Calculated properties

r2SCAN meta-GGA gives Ba3Y2O6 in R-3c, no. 167 a ρ of 5.79 g/cm3, a decomposition energy ΔEd (compound minus competing phases) of 25 meV/atom and a cohesive energy of the solid of 6.11 eV per atom.
r2SCAN meta-GGA gives ScSnO2 in R-3m, no. 166 a ρ of 5.46 g/cm3, a decomposition energy ΔEd (compound minus competing phases) of 124 meV/atom, a cohesive energy of the solid of 5.88 eV per atom and a N(EF) of 0.10 per eV per atom.
r²SCAN+U predicts that Cs3Mo2O8 in C2/c, no. 15 has a ρ of 4.28 g/cm3 and a decomposition energy ΔEd (compound minus competing phases) of 74 meV/atom.
r2SCAN meta-GGA predicts that Ba2SrTi2O7 in P4/nmm, no. 129 has a ρ of 5.72 g/cm3, a decomposition energy ΔEd (compound minus competing phases) of 7 meV/atom and a cohesive energy of the solid of 6.28 eV per atom.
r²SCAN+rVV10 predicts that Cd3ZnO4 in R32 has a ρ of 5.32 g/cm3, a decomposition energy ΔEd (compound minus competing phases) of 212 meV/atom and a cohesive energy of the solid of 3.32 eV per atom.
r2SCAN meta-GGA gives HfTi2VO6 in R3, no. 146 a ρ of 6.35 g/cm3, a decomposition energy ΔEd (compound minus competing phases) of 91 meV/atom, a cohesive energy of the solid of 6.85 eV per atom and a N(EF) of 0.11 per eV per atom.
r2SCAN meta-GGA predicts that SrCuGe in Pnma has a ρ of 5.21 g/cm3, a cohesive energy of the solid of 3.60 eV per atom and a N(EF) of 0.412 per eV per atom.
Measurements on NaSi3BO8 (P-1) find a density of 2.78 g/cm³ (reedmergnerite, measured specific gravity). r²SCAN+rVV10 gives NaSi3BO8 in P-1 a ρ of 2.78 g/cm3, a decomposition energy ΔEd (compound minus competing phases) of 6 meV/atom and a cohesive energy of the solid of 6.33 eV per atom.
r2SCAN meta-GGA predicts that Ba5LaTh25P32 in P2/m, no. 10 has a ρ of 7.40 g/cm3, a decomposition energy ΔEd (compound minus competing phases) of 39 meV/atom, a cohesive energy of the solid of 5.95 eV per atom and a N(EF) of 0.40 per eV per atom.
r²SCAN+U gives Fe12SbO4(PO4)7 in P1 a ρ of 4.07 g/cm3 and a decomposition energy ΔEd (compound minus competing phases) of 33 meV/atom.
r2SCAN meta-GGA gives YbPtInGa in Pnma, no. 62 a ρ of 11.30 g/cm3 and a decomposition energy ΔEd (compound minus competing phases) of 5 meV/atom.
r2SCAN meta-GGA predicts that RbHf3TiN5 in P3m1, no. 156 has a ρ of 9.48 g/cm3, a cohesive energy of the solid of 6.44 eV per atom and a N(EF) of 0.154 per eV per atom.
r²SCAN+U gives murdochite-type Ni6MnO8 in Fm-3m, no. 225 a ρ of 6.14 g/cm3 and a decomposition energy ΔEd (compound minus competing phases) of 1 meV/atom.
In experiments on CuGaSiTe4 (tetragonal), the density is 5.25 g/cm³ (calculated from X-ray cell). r²SCAN+rVV10 gives CuGaSiTe4 in Pc, no. 7 a ρ of 5.59 g/cm3, a decomposition energy ΔEd (compound minus competing phases) of 9 meV/atom and a cohesive energy of the solid of 3.35 eV per atom.
r²SCAN+rVV10 gives Sn(NO3)4 in P21/c, no. 14 a ρ of 2.86 g/cm3, a decomposition energy ΔEd (compound minus competing phases) of 3 meV/atom and a cohesive energy of the solid of 3.86 eV per atom.
r²SCAN+rVV10 gives SnMoO4F2 in P-1 a ρ of 5.05 g/cm3, a decomposition energy ΔEd (compound minus competing phases) of 26 meV/atom and a cohesive energy of the solid of 5.03 eV per atom.
r2SCAN meta-GGA gives Zn3WN4 in Pbca, no. 61 a ρ of 7.32 g/cm3, a decomposition energy ΔEd (compound minus competing phases) of 24 meV/atom and a cohesive energy of the solid of 4.34 eV per atom.
r2SCAN meta-GGA predicts that Mn4GeAs in P4mm has a ρ of 6.51 g/cm3, a decomposition energy ΔEd (compound minus competing phases) of 6 meV/atom, a cohesive energy of the solid of 3.55 eV per atom and a N(EF) of 0.40 per eV per atom.
rev-vdW-DF2 gives PdSiSe3 in P4/m a ρ of 5.08 g/cm3 and a decomposition energy ΔEd (compound minus competing phases) of 44 meV/atom.
r2SCAN meta-GGA predicts that AlVO4 in C2/m has a ρ of 3.70 g/cm3, a decomposition energy ΔEd (compound minus competing phases) of 11 meV/atom and a cohesive energy of the solid of 6.12 eV per atom.
r²SCAN+rVV10 predicts that Rb2MgSiTe2Se2 in P-421m has a ρ of 4.23 g/cm3, a decomposition energy ΔEd (compound minus competing phases) of 22 meV/atom and a cohesive energy of the solid of 3.38 eV per atom.
r2SCAN meta-GGA gives Ca2LaTaO6 in R3, no. 146 a ρ of 5.88 g/cm3 and a cohesive energy of the solid of 6.73 eV per atom.
r2SCAN meta-GGA gives Fe6CuAlC in F-43m, no. 216 a ρ of 7.12 g/cm3, a decomposition energy ΔEd (compound minus competing phases) of 151 meV/atom, a cohesive energy of the solid of 4.73 eV per atom and a N(EF) of 0.56 per eV per atom.
Experimentally, Sr3Al2N4 (orthorhombic) has a density of 4.38 g/cm³ (single crystal, calculated from lattice parameters). r²SCAN+rVV10 gives Sr3Al2N4 in Pnna, no. 52 a ρ of 4.44 g/cm3, a decomposition energy ΔEd (compound minus competing phases) of -30 meV/atom and a cohesive energy of the solid of 4.88 eV per atom.
r2SCAN meta-GGA gives Y2MgAl in Fm-3m, no. 225 a ρ of 3.80 g/cm3, a decomposition energy ΔEd (compound minus competing phases) of -16 meV/atom, a cohesive energy of the solid of 3.70 eV per atom and a N(EF) of 0.55 per eV per atom.
r2SCAN meta-GGA gives K3ScAs2 in Ibam, no. 72 a ρ of 2.54 g/cm3, a decomposition energy ΔEd (compound minus competing phases) of -45 meV/atom and a cohesive energy of the solid of 2.94 eV per atom.
r2SCAN meta-GGA predicts that Ni7Pt4Te in I4/mmm, no. 139 has a ρ of 12.80 g/cm3, a decomposition energy ΔEd (compound minus competing phases) of 43 meV/atom, a cohesive energy of the solid of 4.90 eV per atom and a N(EF) of 0.97 per eV per atom.
B3LYP predicts that Cu12SnSi5O18 in P1, no. 1 (nonmagnetic calculation) has a ρ of 4.35 g/cm3.
r2SCAN meta-GGA predicts that PaCo2Si2 in I4/mmm has a ρ of 9.16 g/cm3, a decomposition energy ΔEd (compound minus competing phases) of -96 meV/atom, a cohesive energy of the solid of 5.72 eV per atom and a N(EF) of 0.46 per eV per atom.
r2SCAN meta-GGA predicts that Ta4CN3 in C2, no. 5 has a ρ of 14.79 g/cm3, a decomposition energy ΔEd (compound minus competing phases) of 101 meV/atom, a cohesive energy of the solid of 7.82 eV per atom and a N(EF) of 0.44 per eV per atom.
r2SCAN meta-GGA gives ScAs5O14 in P21, no. 4 a ρ of 3.77 g/cm3, a decomposition energy ΔEd (compound minus competing phases) of 33 meV/atom and a cohesive energy of the solid of 4.46 eV per atom.
r2SCAN meta-GGA predicts that CsOs2As2 in I4/mmm, no. 139 has a ρ of 9.15 g/cm3, a decomposition energy ΔEd (compound minus competing phases) of 129 meV/atom, a cohesive energy of the solid of 4.74 eV per atom and a N(EF) of 0.50 per eV per atom.